Simulation summary

Hg2ZnSe2Te in I-4m2 | hybrid DFT (HSE06) | calculated energy band gap 0.30 eV